trigonal magnesium gallium sulfide (Mg2Ga2S5) in P-3m1, nanosheet, 2-layer stack by r2SCAN+rVV10 -> EA 3.87 eV
monoclinic cadmium mercury zinc selenide (CdHgZnSe3) in Cm, (010) surface, 4.2 Å slab by LDA -> EA 3.83 eV
monoclinic In3Ga3STe5 in Cm, nanosheet, 2-layer stack by HISS (remark: doubtful) -> EA 3.78 eV
KBiS2 in P-3m1, (10-10) surface, 10.5 Å film by LAK -> EA 3.09 eV
monoclinic CaHOAt(010) surface in C2/m, 10.4 Å slab by PBEsol -> EA 2.37 eV
orthorhombic In2PAs(100) surface in Pmn21, 4.2 Å slab by HISS -> EA 3.40 eV
half-Heusler ZrPdGe in F-43m, (110) surface, 4.3 Å film by LAK -> EA 3.64 eV
monoclinic nickel bismuth fluoride (NiBi2F8) in C2/m, nanosheet, 1-layer-thick film by BEEF-vdW (remark: not the ground state) -> EA 6.35 eV
BaCuAs in I41md, (100) surface, 4.4 Å film by PBEsol -> EA 1.46 eV
orthorhombic strontium calcium zinc phosphide (SrCaZnP2) in Cmc21, (010) surface, 8.0 Å slab by PBEsol -> EA 1.94 eV
orthorhombic In3B2PAs4(100) surface in Imm2, 3.8 Å slab by r2SCAN+SOC -> EA 3.95 eV
VSe2 in P-6m2, sheet, 2 layers by r2SCAN+D3(BJ) -> EA 5.27 eV
orthorhombic zirconium tin telluride (ZrSnTe4) in Imma, (110) surface, 14.0 Å slab by r2SCAN+SOC -> EA 5.36 eV
trigonal Al2BP2As(11-20) surface in P3m1, 3.7 Å slab by HSE06 -> EA 3.70 eV
WMo4S4Se6 in Cm, sheet, 1 layer by rVV10 (remark: doubtful) -> EA 4.27 eV
Cs2Cd2SPo2 in C2/m, (010) surface, 9.4 Å film by BLYP -> EA 2.47 eV
triclinic tungsten ruthenium selenide (W2RuSe4) in P-1, (100) surface, 13.1 Å slab by HSE06 -> EA 4.12 eV
monoclinic copper manganese bismuth selenide (CuMnBiSe3) in P21/m, (001) surface, 16.5 Å slab by HISS (remark: not the ground state) -> EA 4.97 eV
Cu2SnS3, (010) film, about 11 Å thick (on the ordered crystal's own axes), with O for the outermost S by HSE06 -> EA 4.77 eV
Mg2STe in R3m, (11-20) surface, 8.5 Å film by r2SCAN -> EA 2.95 eV
aluminium trichloride, nanosheet by LDA -> EA 2.65 eV
orthorhombic La3PAs2(001) surface in Immm, 12.9 Å slab by HSEsol (remark: doubtful: this k-mesh is coarse for a metal) -> EA 3.58 eV
orthorhombic bismuth sesquioxide(010) surface in Pbcn, 7.8 Å slab by HSE06 -> EA 1.86 eV
KAuCdS2 in P2/c, (010) surface, 21.4 Å film by SCAN+rVV10 -> EA 2.71 eV